Calculated properties

r²SCAN predicts that Ca2GaTe4 (P21/m) (at the lattice parameters of Ba2GaTe4) has a density of states within about 0.4 eV of the Fermi level of 0.090 states/eV per atom. r²SCAN gives K2CAs2 (I4/mmm) a density of 2.115 g/cm³, a mean distance to the nearest neighbour of 2.406 Å, a lattice constant a of 6.678 Å, a lattice constant c of 8.455 Å and a mean distance from the As site to its first shell of neighbours of 1.772 Å. PBEsol gives BaAg2SiO3Se (Cmm2) (under biaxial strain of +1% in the (100) plane) an energy relative to the unstrained cell of 0.922 meV/atom and a mean in-plane stress, positive in tension of 0.835 GPa. HSE06 gives cotunnite (PbCl2) (Pnma) (under +0.75% shear between [010] and [100]) a calculated smallest direct gap of 5.047 eV and a hole mass (harmonic mean over directions) of 1.673 m_e. In the lab, unstrained PbCl2 (orthorhombic, Pnma) shows a band gap of 4.86 eV (5 K, from n=1 and n=2 excitons, assumed hydrogenic, exciton series). LDA predicts that Sr3Ga3Ge2TaO14 (P321) (remark: doubtful: it includes the strain energy of another functional's geometry) has a formation energy of -2.72 eV/atom. GFN1-xTB (tight binding) predicts that SnGe3Si6 (I-4m2) (remark: without LO-TO splitting) has a highest zone-center phonon of 461 cm-1. PBEsol gives Ti3C2N (Immm) (at 9 GPa) a volume of 9.4 Å³/atom. r²SCAN predicts that Ta2Cu (Fmmm) has a volume of 16.0 Å³/atom. r²SCAN gives Ta3W3Ti2 (Immm) (pressure: 8 GPa) a density of states within about 0.2 eV of the Fermi level of 0.975 states/eV per atom. r²SCAN predicts that NdNbO4 (I41/a) has a largest spin moment on one atom of 2.664 μB. PET-MAD-S 1.6 (machine-learned potential) gives RbLiHgTe2 (I-4m2) (on the lattice of CsLiHgTe2) a bulk modulus of 15 GPa. LDA predicts that HgI (Pm-3m) (pressure: 0.5 GPa) (remark: doubtful: it includes the strain energy of another functional's geometry) has an enthalpy relative to the I4/mmm structure of 231.8 meV/atom. EAM (force field) predicts that CoCu2Pt2Pd4 (Imm2) (remark: without LO-TO splitting) has a highest zone-center phonon of 224 cm-1. r²SCAN gives La3Ni2O6 (I4/mmm) (ε_biax = +2.4% in the (001) plane, all other strains zero) a mean distance to the nearest neighbour of 2.199 Å, a shortest distance from La to its first shell of neighbours of 2.382 Å and a longest distance from La to its first shell of neighbours of 2.584 Å. r²SCAN gives Nb2Co2In (P4/mbm) a density of states within about 0.2 eV of the Fermi level of 0.701 states/eV per atom. LDA gives SrCrS2 (P4/nmm) (at the lattice parameters of BaCrS2) a magnetic moment of 0.94 μB/atom.